Calculated properties

BaPtAs (P2_13, #198) by DFT (r2SCAN) → formation energy -1.16 eV/atom
Li2Pd2H (P4/mmm, #123) by HSE06, intrinsic part, bands filled at 300 K → spin Hall conductivity (HSE06) 69 ħ/e S/cm, unconventional spin Hall conductivity (HSE06, spin polarisation along the spin flow) 39 ħ/e S/cm
Pb4PdSe4 (P-43m, #215) by r²SCAN+rVV10 → formation energy -0.51 eV/atom
LiNi2Si (Fm-3m) by DFT (r2SCAN) → root mean square Fermi velocity 5.95 10⁵ m/s